Computed values

According to LAK on r2SCAN geometries, an O atom (bonded to 1 Ga and 2 Zn; 3.01 Å from the defect) at an O vacancy (charge +2; the missing O was bonded to 2 Ga and 1 Zn; nearest metals Zn at 2.5 Å, Ga at 2.9 Å, Ga at 2.9 Å, Zn at 2.9 Å and Ga at 3.1 Å) in amorphous Ga-Zn mixed oxide with a molar Ga-to-Zn ratio of 1:1 (remark: such values missed their lab check; a learned potential made the glass; includes a lasting rearrangement of the glass) has an oxygen-17 quadrupolar coupling C_Q of 4.30 MHz.

According to DFT-r2SCAN, an O atom (bonded to 1 Ga and 3 Zn at 1.87 to 2.12 Å) in amorphous Ga-Zn mixed oxide with a molar Ga-to-Zn ratio of 1:5 (quenched sample no. 4, free of defects) (remark: such values missed their lab check; a learned potential made the glass) has an oxygen-17 quadrupolar coupling C_Q of -3.02 MHz and an EFG tensor asymmetry of 0.21.

According to DFT-PBEsol, Ag adatom on graphene, biaxial tensile strain ε = 1.5%, single-adatom limit (remark: the same calculation in r2SCAN+rVV10 missed its lab check on metal adatoms) has an E_b of the adatom relative to the free atom (negative = bound) of -0.124 eV.

According to rev-vdW-DF2, the band of the scissor of CH2 bonded to C and three Ru (one mode per cell) at the reacting site before the step Et* → CH2=CH2* + H* (earlier: Et is adsorbed alone) on Ru(0001) (clean) (supercell cross-section 1.0 nm²) (remark: not checked against measurements) has an infrared intensity I_⊥ (per cell, field perpendicular to the surface plane) of 0.0 km/mol.

At the PBEsol on HSE06 geometries level, the Hᵢ–In_Sn center in rutile SnO₂ (charge +1, spin 1/2, about C1 symmetry, nucleus: H with 1 O at 0.98 Å, part of the defect, 3.47 Å from the atom with the most spin) shows an isotropic component of the ¹H hyperfine tensor of 0.23 MHz, a ¹H anisotropic hyperfine constant b (A∥ = a + 2b) of 0.82 MHz and a N↑ − N↓ in the atom's Voronoi cell of 0.000 electrons.

According to LAK with a full core hole on r2SCAN geometries, an O atom (of a hydroxyl; neighbours Zn at 2.01 Å (which has 4 O), Zn at 2.08 Å (5 O), In at 2.25 Å (5 O); H at 0.991 Å; 0.99 Å from the defect) at interstitial H (charge +1; as a hydroxyl; nearest metals Zn at 2.4 Å, In at 2.8 Å, Zn at 2.8 Å, Zn at 2.8 Å and In at 2.9 Å) in amorphous In-Zn oxide (In:Zn = 1:5) (1 eV broadening, energy scale calibrated to ZnO's measured peak) (remark: not checked against measurements; a learned potential made the glass; includes a lasting rearrangement of the glass) has an O K-edge XANES peak height (absolute cross section, peak 1 of 3) of 1.00 Mb, an O K-edge XAS intensity at the top of peak 2 of 3 (as a cross section) of 1.23 Mb and a σ_peak (O K-edge XAS, peak 3 of 3) of 0.39 Mb.

At the r2SCAN on r2SCAN+rVV10 geometries level, a C atom (in C5H5Co; bonded to H, 2 C and Co; one of 5 alike) of the adsorbed product of the step Co(C5H5)(CO)* → Co(C5H5)* + CO* (earlier: CoCp(CO)2 dissociates at its bond to CO) on bare Al(111) (coverage 0.91 per nm²) (remark: the product may have lower forms) shows a C Bader charge (ground state) of -0.13 e, a Bader charge on C in the core-hole state, including the charge of the hole of -1.25 e, an adsorbate Bader electron gain in the core-hole state (overstates charge transfer) of 0.74 and a full span of initial-state C 1s XPS shifts within the set of like atoms (highest − lowest) of 0.15 eV.

At the DD-r2SCAN level, the Ga_Zr defect in monoclinic ZrO₂ (spin-polarized, total moment 2 μB at charge state +1 and 1 μB at charge state 0, not the lowest-energy structure but a metastable one at charge state +1) (remark: the same atoms are lower as another defect) shows a generalized coordinate change ΔQ, charge states +1/0 of 2.70 amu^½ Å and a largest atom displacement on changing charge state, +1/0 of 0.16 Å.

According to DFT-r2SCAN, an In atom (bonded to 6 O; 2.59 Å from the defect) at an O vacancy holding two H (charge +2; as one H on metal and a hydroxyl; the missing O was bonded to 4 In; nearest metals In at 2.1 Å, In at 2.2 Å, In at 2.5 Å, In at 2.6 Å and Ga at 3.6 Å) in amorphous In-Ga mixed oxide with a molar In-to-Ga ratio of 2:1 (remark: not checked against measurements; a learned potential made the glass; without the cell's charged background, about 0.2 eV higher per unit of positive charge; with the core hole its sign may differ) has an initial-state In 1s core-level binding energy shift relative to the In average in the defect-free film of 0.28 eV and an initial-state indium 1s core-electron binding energy minus that of the same atom without the defect of 0.34 eV.

According to PBEsol ΔSCF on r2SCAN+rVV10 geometries, a surface O atom (bonded to 2 H and Hf; donating an H bond to O; 0.2 Å above the adsorbate-free surface's top heavy atom) beside intact adsorbed Cr(CO)6 on hydroxylated m-HfO₂(1̄11) slab with 2.3 singly coordinated and 2.3 bridge-bonded OH groups per nm² of surface (adsorption density 0.76 nm⁻²) (remark: its lab check passed, but had no case like this; a bond of the surface opens) has an O 1s core-level binding energy (CLBE, from the surface's pre-adsorption vacuum level, aligned to one measured peak) of 539.36 eV and an O 1s binding energy shift relative to the substrate peak of 4.02 eV.

At the r2SCAN+rVV10 level, the band of the antisymmetric deformation of CH3 bonded to C (mixed with the scissor of CH2 bonded to two C; 2 modes per cell) at the reacting site before the step O-H* + O-Si(nPr)Cl2* → (O)2Si(nPr)Cl* + HCl (earlier: Si(nPr)Cl3 binds at O-H and loses Cl as HCl) on amorphous SiO₂ with 4.1 OH/nm² (supercell cross-section 1.5 nm²) (remark: such values missed their lab check in r2SCAN+rVV10; one small patch, and a learned potential made the glass) shows an ω_harm (intensity-weighted mean) of 1487 1/cm and a vibrational wavenumber in the harmonic approximation with hydrogen exchanged for deuterium of 1089 1/cm.

At the optB88-vdW//rev-vdW-DF2 level, the reaction Ti(CH3)2Cp2(g) + 2/3 Si3H8(g) → TiSi2(s) + 4 CH3CCH(g) + 8/3 H2(g) (remark: this method missed its lab check, putting depositions too far uphill) shows a ΔE_el for the reaction of 5.98 eV, a ΔG_rxn (200 °C, each gas at 1 bar) of 2.06 eV, a ΔG_rxn (300 °C, each gas at 1 bar) of 1.32 eV and a ΔG_rxn (400 °C, each gas at 1 bar) of 0.58 eV.

According to CCSD(T)//ωB97X-D3(BJ), the abstraction reaction Si(CH₃)₄ + Cl → Si(CH₂)(CH₃)₃ + HCl in the gas phase has a 298 K reaction enthalpy of -5.0 kJ/mol.

According to HSE06 on r2SCAN geometries, an O atom (bonded to 4 In at 2.09 to 2.49 Å) (the higher in coupling of 2 such) in amorphous In-Zn oxide (In:Zn = 5:1) (defect-free, quenched sample 3) (remark: such values missed their lab check; a learned potential made the glass) has an oxygen-17 quadrupolar coupling C_Q of 1.71 MHz.

According to DFT-HSE06, indium on the hafnium site near the interface of a-HfO₂ on a-InGa₃Zn₂O₈ (distance to interface 2 = 0.6 Å, in a-HfO₂, O coordination number 6) (remark: one site in one model; includes a wider rearrangement of the stack; involves a charge at which the stack's own anions bond to each other; not converged with the cell's size; this method missed its lab check) has a U_eff (q = 0) of -1.31 eV.

At the ωB97M-V/SMD//B3LYP-D4 level, the third transition state in the aqueous cleavage of the Si-O bond of Si(OH)3-OAl(OH)3⁻ (a cluster model of a silicate of Al) by F⁻ (3 further explicit waters, etchant at 1 mol/L, associative path; at this point: Si-O breaks) (remark: continuum solvation is poor at so high a charge) shows a Wiberg bond index of the Si–O bond to the leaving group of 0.23, a net atomic charge of the silicon centre from intrinsic atomic orbitals of 1.92 e and an IAO-derived partial atomic charge on the O being displaced of -0.87 e.